At the GGA-PBEsol level, MgFeCl$_{6}$ (space group R-3) (ferromagnetic (10-11) planes stacked antiferromagnetically) shows a density of states within about 0.4 eV of the Fermi energy of 0.500 states/eV per atom, a highest spin moment of any atom of 1.644 μB and a ΔE relative to the FM-initialized calculation of 15.50 meV per Fe atom.

At the LDA level, ordered HfS$_{1.5}$Te$_{0.5}$ (space group C2/m) shows a density of states within about 0.4 eV of the Fermi energy of 0.158 states/eV per atom.

At the r²SCAN+D3(BJ) level, ordered SnS$_{1.25}$Te$_{0.75}$ (space group P3m1) (+2% [1-100] uniaxial strain) shows a density of states within about 0.4 eV of the Fermi energy of 0.235 states/eV per atom, an energy relative to the unstrained structure of 2.022 meV per atom and an applied uniaxial stress (σ > 0 for tension) of 1.419 GPa.

At the MVS level, ZrPt$_{2}$In (space group Fm-3m) shows a density of states within about 0.4 eV of the Fermi energy of 0.550 states/eV per atom.

According to vdW-DF-cx, HfTaTeSSe$_{2}$ (space group Pm) (ε$_{biax}$ = +2.4% in the (001) plane) has a density of states within about 0.4 eV of the Fermi energy of 0.502 states/eV per atom.

According to TM, PtPd2Ni4 (space group R3m) (no spin) has a density of states within about 0.4 eV of the Fermi energy of 2.073 states/eV per atom.

According to r²SCAN, ScTiPbN (space group P-3m1) (P-3m1 order with 17% unlike pairs) has a density of states within about 0.4 eV of the Fermi energy of 0.503 states/eV per atom and a total energy with respect to the P-3m1 configuration with 0% unlike-atom pairs of 7.175 meV per atom.

According to HISS, Ti$_{2}$MnFe (space group Fm-3m) has a density of states within about 0.4 eV of the Fermi energy of 0.460 states/eV per atom, a spin polarization around the Fermi energy of 5.18 % and a highest spin moment of any atom of 0.748 μB.

According to GGA-PBEsol, UAs$_{2}$ (space group Pnma) has a density of states within about 0.4 eV of the Fermi energy of 1.877 states/eV per atom, a spin polarization around the Fermi energy of 76.72 % and a highest spin moment of any atom of 1.710 μB. In the lab, UAs2 (tetragonal, P4/nmm) shows an ordered moment of 1.6 μB (for U, neutron diffraction).

At the r²SCAN level, La$_{2}$Y$_{3}$PdPt (space group P-1) (ε$_{biax}$ = +1.5% in the (001) plane) shows a density of states within about 0.4 eV of the Fermi energy of 1.142 states/eV per atom, an energy relative to the unstrained structure of 2.987 meV per atom and a ⟨σ$_{∥}$⟩ (tension positive) of 1.049 GPa.

According to HISS, Hf$_{2}$Zn$_{3}$Si (space group Fmmm) has a density of states within about 0.4 eV of the Fermi energy of 0.236 states/eV per atom.

At the BEEF-vdW level, 4Hc-TaSe2 (space group P63mc) (+6.75% shear strain between [11-20] and [0001]) shows a density of states within about 0.4 eV of the Fermi energy of 0.661 states/eV per atom, an energy relative to the unstrained structure of 0.896 meV per atom and a shear stress τ of -0.021 GPa.